Simulation summary

Within PBEsol, Zn2Ag3Zr3 (space group Pmm2) is found to have a heat of formation of -0.03 eV/atom.
TaGaS2Se2 (space group Pm) was studied in PBE+D3(BJ), where its cell volume per atom equals 21.9 A^3/atom.
Within PBE, Pt2TiZn (space group Fm-3m) is found to have an electronic DOS in a window of about ±0.2 eV centered on the Fermi energy of 0.691 states/eV per atom and an average Fermi velocity of 4.514 10⁵ m/s.
SnNbS2Se2 (space group P3m1) was studied in rev-vdW-DF2, where its electronic DOS in a window of about ±0.2 eV centered on the Fermi energy equals 0.417 states/eV per atom.
Within PBE, Ni2GeSi (space group Pmn21) (+1.2% uniaxial strain along [001]) is found to have a cell parameter a of 3.367 Å, a b-axis length of 5.330 Å, a lattice parameter c of 5.810 Å, a ρ of 6.947 g/cc, an average nearest-neighbor distance of 2.325 Å and a shortest Ge–neighbor distance in the first coordination shell of 2.369 Å.
Al3Ga2P4As (space group Imm2) was studied in MS2, where its directional harmonic mean hole mass ⟨1/m_h*⟩⁻¹ equals 0.309 m_0.
AlGaN2 (space group R3m) (sheared by +2.25% between the [11-20] and [1-100] axes) was studied in PBEsol, where its lowest zone-center optical phonon frequency (negative if imaginary) equals 174.8 cm^-1.
In experiments on Cr3S4 (C2/m), the ordered moment is 2.3 μB (monoclinic, for Cr, neutron diffraction). Within PBEsol, monoclinic Cr3S4 (remark: not the ground state) is found to have an electronic DOS in a window of about ±0.2 eV centered on the Fermi energy of 0.402 states/eV per atom, a spin polarization near E_F of 12.46 % and a maximum site-projected spin moment of 3.147 Bohr magnetons.
Within PBE, Mn2SeTe (space group P-6m2) ((11-20) biaxial strain, ε = +1%) (remark: doubtful) is found to have an electronic DOS in a window of about ±0.2 eV centered on the Fermi energy of 0.082 states/eV per atom.
A sheet of MoTiSeTe3 (same cell size and shape as WMoSeTe3) was studied in LDA (remark: doubtful), where its electron work function equals 5.26 eV.
Within PBE+D3, pyrite-type SiP2 (space group Pa-3) is found to have an electronic DOS in a window of about ±0.4 eV centered on the Fermi energy of 0.120 states/eV per atom.
WMo2N3 (space group Cmc21) was studied in PBEsol, where its electronic DOS in a window of about ±0.4 eV centered on the Fermi energy equals 0.454 states/eV per atom.
Cd2SbVO6 (space group Cmc21) was studied in PBE+U, where its maximum site-projected spin moment equals 1.840 Bohr magnetons.
HgTiO3 (space group R-3c) (+2% uniaxial strain along [1-100]) was studied in mBJ (remark: doubtful), where its directional harmonic mean hole mass ⟨1/m_h*⟩⁻¹ equals 4.629 m_0.
CrNaN2 (space group I-42d) ((001) biaxial strain, ε = -1.6%) was studied in PBE, where its out-of-plane strain normal to (001) equals 1.904 %.
Within r2SCAN, Sn3TiTe8 (space group R-3m) is found to have a cell volume per atom of 32.7 A^3/atom.